Computed values

With DFT (r2SCAN), we obtain for Pb_Ga in In3GaN4 (space group No. 115) (substituted fraction x = 1/8) (remark: doubtful) a substitution energy of 2.71 eV.
Calculations on K2Li2SnTe4 (space group No. 42) with DFT-PBEsol yield a S-wave velocity of the polycrystalline material of 1.578 km/s and a θD from elastic constants of 166.7 K.
With DFT (r2SCAN), we obtain for the (100) surface of RbK2OsO4 (space group I-4m2) (15.8 Å film) an electron work function of 3.55 eV.
With DFT (LDA), we obtain for HfTi2C3 (space group No. 139) a DOS near EF (about ±0.2 eV) of 0.144 states/eV per atom.
Calculations on the Cd5STe4 (100) surface (space group No. 119) (slab thickness = 4.5 Å) with DFT-PBEsol yield an ionization potential (IP) of 5.33 eV.
Calculations on the Au3Ag3Ga (10-11) surface (space group No. 176) (slab thickness = 7.6 Å) with MS-B86bl (remark: doubtful: it includes the strain energy of another functional's geometry) yield a surface energy γ of 1.02 J/m^2.
Calculations on a neutral Ir vacancy (next to 2 Co and 10 Ir) in Ir8Co (space group I4/mmm) (27-atom cell, Ir-rich) with DFT-PBEsol yield a formation enthalpy of 2.46 eV.
With HISS, we obtain for Al_Y^0 in YSc2Al (space group No. 123) (32-atom host supercell) a DOS near EF (about ±0.4 eV) of 0.907 states/eV per atom.